{"formula": "LaScAsTe", "sg": "R3m, No. 160", "xc": "LAK", "volume per atom [A^3/atom]": 28.4}
{"formula": "CaCuPN", "sg": "P4/nmm, No. 129", "xc": "r2SCAN meta-GGA", "ab-plane electron-phonon resistivity at room temperature [uOhm cm]": 9.410, "ρph(300 K) along c [uOhm cm]": 124.8, "λ": 0.219, "electron mean free path λ (300 K) [nm]": 14.93}
{"formula": "ZrSnS₂Te₂", "sg": "P3m1, No. 156", "xc": "LDA+SOC", "density of electronic states g(E) within roughly 0.2 eV on either side of the Fermi level [states/eV per atom]": 0.220}
{"formula": "β-ZrSi", "sg": "Cmcm", "case": "+2.4% uniaxial strain along [010]", "xc": "HISS", "lowest zone-centre optic mode frequency (negative when imaginary) [1/cm]": 164.7}
{"formula": "ZnBiCl", "sg": "Cmcm", "xc": "HSE06+D3(BJ)", "theoretical bandgap [eV]": 0.54}
{"formula": "NaIn2BiI6", "sg": "R3", "xc": "HISS", "remark": "doubtful", "me* [mₑ]": 0.72}
{"formula": "NiPt₅Cu₄Ga₂", "sg": "C2/m, No. 12", "case": "at 12 GPa", "xc": "SOGGA", "density of electronic states g(E) within roughly 0.4 eV on either side of the Fermi level [states/eV per atom]": 0.417}
{"formula": "InGaS₂", "sg": "P2₁/m, No. 11", "case": "+2.4% biaxial strain in the (010) plane, other dimensions held", "xc": "DFT (PBEsol)", "lowest zone-centre optic mode frequency (negative when imaginary) [1/cm]": 36.34}